compound, case, functional, remark, ⁸⁷Sr quadrupolar coupling constant C_Q [MHz], nuclear quadrupole coupling asymmetry η, spin density integrated over the atom's Voronoi cell [electrons], integrated d spin density inside the atomic PAW sphere [electrons]
tetragonal SrTiO3, "Au(Ti) defect, charge 0, spin 1/2, about C1 symmetry, nucleus: Sr with 12 O at 2.62 to 2.97 Å, 3.38 Å from the atom with the most spin", HSE06, this charge is never the stable one; some of the distortion may be the host's own, 9.44, 0.42, -0.001, -0.001